amorphous Si3N4 surface with 4.3 F/nm² and 4.3 NH/nm², etch step H(g) → H (on the site's neighbour N), with the surface's Si-N parted (the first reaction of H• near the Si-N back bond of (*N)2SiF2; once the site has reacted with 1 HF), near the site: one N that starts bonded to Si at 1.72, Si at 1.74 and Si at 1.77 Å, 1.16 nm² cell / r2SCAN+rVV10 (remark: one patch of a glass that a learned potential made; one site of one small amorphous model; the surface is metastable, as it has a lower form) / Hirshfeld charge on the reacting H atom at the transition state: 0.03 e